(010) face of the Pbcn phase of HfO$_{2}$, with water at a chemical potential of -1.0 eV from a free molecule's energy at 0 K, lowest termination found
functional: r2SCAN+rVV10
remark: this method missed its lab check
E$_{surf}$: 1.16 J/m²